| crystal | symmetry | case | theory | magnetization M [Bohr magnetons per atom] |
|---|---|---|---|---|
| PbEuS$_2$ | R$\bar{3}$m | -3% equibiaxial strain in (0001) | r²SCAN | 1.75 |